Calculated properties

We ran HISS on a V_O complex with 2 N replacing 2 neighboring O, near the a-SiO₂/a-InGaZnO₄ interface (0.8 Å into the a-InGaZnO₄ from interface 1) (remark: one site in one model; a metastable level in HSE06; involves a charge at which two N have bonded as N2 or its anion; includes a wider rearrangement of the stack; an unsure charge correction; the same calculation in HSE06 missed its lab check) and found that its +6/+5 trap level above the valence band edge of amorphous InGaZnO₄ is 2.64 eV, its +4/+3 trap level above the valence band edge of amorphous InGaZnO₄ is 3.47 eV and its +3/+2 trap level above the valence band edge of amorphous InGaZnO₄ is 2.52 eV.
We ran DFT (r2SCAN) on Hf-site Ga near the a-HfO₂/a-InGaZnO₄ interface (a-HfO₂ side, 0.6 Å from interface 2, site with 8 O nearest neighbors) (remark: one site in one model; a metastable level in HSE06; the glass itself may hold the carrier; involves a charge at which the stack's own anions bond to each other; the same calculation in HSE06 missed its lab check) and found that its +1/0 trap level above the valence band edge of amorphous InGaZnO₄ is 0.60 eV.
We ran HISS on O vacancy with added S near the amorphous Al₂O₃/amorphous InGaZnO₄ interface (0.6 Å into the a-Al₂O₃ from interface 1) (remark: one site in one model; a metastable level in HSE06; the passivant doesn't stay bonded at the defect; includes a wider rearrangement of the stack; an unsure charge correction; its depth differs with its charge; the same calculation in HSE06 missed its lab check) and found that its +6/+5 trap level above the valence band edge of amorphous InGaZnO₄ is 2.43 eV.